- KCeHg2Br8 (space group P-1): r2SCAN+rVV10 shifted to the HSE06 gap direct absorption edge (α = 1 μm⁻¹) 5.03 eV, calculated absorption onset energy minus bandgap 1.91 eV, direct absorption edge (α = 10 μm⁻¹) 5.42 eV, α at 589 nm (direct transitions only) 0.00 per μm, η_max of an ideal 0.5 μm thick solar cell (direct transitions only) 0.4 %
- Tl2ScIO8 (space group Cmmm): DFT (r2SCAN) calculated Eg 0.76 eV
- orthorhombic Pt2CuSn (space group Pmmn, no. 59): DFT (r2SCAN) mean net atomic charge of Pt from Bader analysis -0.70 e, mean net atomic charge of Cu from Bader analysis 0.34 e, mean net atomic charge of Sn from Bader analysis 1.06 e
- tetragonal Rb3Li2F5 (space group I4/mmm, no. 139): DFT (r2SCAN) splitting of the top two valence bands 0.00 eV
- orthorhombic LaMg2Bi2 (space group Cmcm, no. 63): r2SCAN+rVV10 mean net atomic charge of La from Bader analysis 1.43 e, mean net atomic charge of Mg from Bader analysis 0.67 e, mean net atomic charge of Bi from Bader analysis -1.30 e
- La2Zn7In (space group P-4m2): DFT (r2SCAN) interband imaginary permittivity ε″ at 3 eV 11, interband imaginary permittivity ε″ at 5 eV 7.9
- tetragonal AgCu2SbSe4 (space group I-42m, no. 121): DFT (r2SCAN) opaque-surface solar absorptance α_sol 66 %, visible light transmission (VLT) through a 10 nm film 50 %, hyperbolic window width 0.00 eV, average interband dielectric loss factor ε″ over the 800–2500 nm band 13
- hexagonal La3NiAl3Sn2 (space group P-62m, no. 189), 119Sn Mössbauer spectrum: DFT (r2SCAN) chemical isomer shift of tin relative to SnO2 or CaSnO3 1.98 mm/s, Sn Mössbauer ΔEQ 1.74 mm/s, electric field gradient Vzz at Sn -20.9 ×10²¹ V/m², EFG asymmetry (Sn) 0.00
- C13H15AlN2 (space group P-1): r2SCAN+rVV10 C 2p electron count per atom (filled states) 2.9, centre of gravity of the occupied C 2p states with respect to the top of the valence band -5.01 eV
- trigonal BaAu2Zn2In (space group P-3m1, no. 164): DFT (r2SCAN) reflectance trough wavelength 530 nm, reflectance at the dip 62 %
- triclinic SrZn(OH)4·H2O (space group P-1, no. 2): DFT (r2SCAN) modulus of rigidity 13.1 GPa, modulus of elasticity in tension 35.3 GPa, Poisson's ratio (μ) 0.35, density 3.06 g cm⁻³, incompressibility K 37.0 GPa, universal anisotropic index 1.4
- beta-Sb2Te3 (space group C2/m): r2SCAN+rVV10 C11 76.6 GPa, C12 47.2 GPa, C13 -1.0 GPa, C22 81.6 GPa, C23 5.9 GPa, C33 146 GPa